Computed values

At the r2SCAN level, interstitial H near the interface of Al2SiO5 on GaN(0001) (2.4 Å into the GaN from interface 2, the N face, (000-1), of GaN against Al2SiO5, bonded to 1 Ga + 1 N at charge +1, bonded to 2 Ga at charge -1) (remark: one site in one model; shallow levels aren't counted) shows a stable charge from the valence band maximum to the conduction band minimum of GaN of 1 e.

According to HISS, a substitutional S on the site of a threefold N with two Si and one Ga neighbours, near the Si3N4/polar GaN interface (1.4 Å into the amorphous Si3N4 from interface 1, the Ga face, (0001), of GaN against Si3N4) (remark: one site in one model; shallow levels aren't counted) has a stable charge from the valence band maximum to the conduction band minimum of GaN of 0.00 e.

According to TASK, a Ga vacancy with added 3 H near the interface of SiO2 on the polar faces of GaN (3.3 Å into the GaN from interface 1, the Ga face, (0001), of GaN against SiO2) (remark: one site in one model; shallow levels aren't counted) has a stable charge from the valence band maximum to the conduction band minimum of GaN of 0.00 e.